Calculated properties

- substrate-free Hf0.5Zr0.5O2 film 5 cation layers thick, cut parallel to the (111) plane of the monoclinic P21/c crystal, hafnium and zirconium occupying alternate planes, 3 HCl added to each face of the 49 Å² cell: r2SCAN+rVV10 (remark: not checked against measurements; sensitive to the arrangement of H) effective coordination number in cation layer 1 (counted from the face with the higher vacuum level) 6.4, effective coordination number in cation layer 2 (counted from the face with the higher vacuum level) 6.7, effective coordination number in cation layer 3 (counted from the face with the higher vacuum level) 6.8, effective coordination number in cation layer 4 (counted from the face with the higher vacuum level) 6.7, effective coordination number in cation layer 5 (counted from the face with the higher vacuum level) 6.6
- substrate-free ZrO2 film 8 cation layers thick, cut parallel to the (110) plane of the monoclinic P21/c crystal, surface cell: 1 × 2, adsorbates: none: r2SCAN+rVV10 (remark: not checked against measurements) effective coordination number in cation layer 1 (counted from the surface, mean of both faces) 5.3, effective coordination number in cation layer 2 (counted from the surface, mean of both faces) 6.5, effective coordination number in cation layer 3 (counted from the surface, mean of both faces) 6.7, effective coordination number in cation layer 4 (counted from the surface, mean of both faces) 6.7
- substrate-free HfO2 film 7 cation layers thick, cut parallel to the (110) plane of the monoclinic P21/c crystal, unpassivated: r2SCAN+rVV10 (remark: not checked against measurements) effective coordination number in cation layer 1 (counted from the face with the higher vacuum level) 4.5, effective coordination number in cation layer 2 (counted from the face with the higher vacuum level) 6.6, effective coordination number in cation layer 3 (counted from the face with the higher vacuum level) 6.7, effective coordination number in cation layer 4 (counted from the face with the higher vacuum level) 6.7, effective coordination number in cation layer 5 (counted from the face with the higher vacuum level) 6.8, effective coordination number in cation layer 6 (counted from the face with the higher vacuum level) 6.5